Calculated properties

r²SCAN predicts that orthorhombic Sc3MgAl [No. 63] has a magnetisation of 0.10 T and a spin polarisation at Fermi level of -1 %.
r²SCAN+rVV10 gives Ag2Hg2I3 [C2/m] a states at the Fermi level per eV per atom of its element (Ag 4d) of 0.008, a states at the Fermi level per eV per atom of its element (Hg 5d) of 0.007 and a states at the Fermi level per eV per atom of its element (I 5p) of 0.064.